Calculated properties

CdHgSTe (P3m1), (11-20) surface, 4.5 Å film | GGA-PBE | electron affinity (EA): 3.82 eV
Bi2O3 (R-3c), (0001) surface, 9.2 Å film | GGA-PBEsol | electron affinity (EA): 2.01 eV
SnPtS2Se2 (Pm), two-dimensional structure, 3 layers | HSE (remark: doubtful) | electron affinity (EA): 5.36 eV
lanthanum niobate (LaNbO4) (I41/a), (001) slab, 11.5 Å film | WC | electron affinity (EA): 3.03 eV
argutite (germanium oxide), (100) slab, 4.4 Å film | PBE+D3(BJ) | electron affinity (EA): 6.41 eV
tin(IV) selenide (SnSe2) (I-42d), (110) slab, 8.2 Å film | PW91 | electron affinity (EA): 4.73 eV; vs experimental value: SnSe2 (P-3m1): electron affinity = 5.18 eV (n-type)
ordered InSe0.5S0.5, two-dimensional structure | HSEsol (remark: doubtful) | electron affinity (EA): 4.52 eV
Mg5CdO6 (100) (C2/m), 13.9 Å film | GGA-PBE | electron affinity (EA): 3.35 eV
InTe (P63/mmc), sheet, 1 layer | PBE+D3 | electron affinity (EA): 3.96 eV
molybdenum dibromide dioxide (MoO2Br2), Cl_O (site 2 of 2) in a sheet, 25% Cl | HSEsol | electron affinity (EA): 5.74 eV
BeZn3S3Se (11-20) (P3m1), 3.7 Å film | PBE+D3(BJ) | electron affinity (EA): 2.92 eV
Al5InP3As3 (010) (Cm), 6.0 Å film | GGA-PBEsol | electron affinity (EA): 5.12 eV
α-quartz SiO2 (P3221), (0001) surface, 9.2 Å film | LDA | electron affinity (EA): 5.02 eV; vs experimental value: SiO2 (amorphous): electron affinity = 0.9 eV (300 K, approximate)
rock-salt cesium iodide (001), 15.3 Å film | r²SCAN | electron affinity (EA): 1.10 eV; vs experimental value: CsI (Pm-3m): electron affinity = 0.1 eV
zinc-blende GaN (F-43m), (110) surface, 6.4 Å film | HSE06@PBE | electron affinity (EA): 3.86 eV; vs experimental value: GaN (wurtzite, P63mc): electron affinity = 4.1 eV (298 K)
ZrSSe (P3m1), sheet, 3 layers | HSE06@PBE (remark: doubtful) | electron affinity (EA): 4.87 eV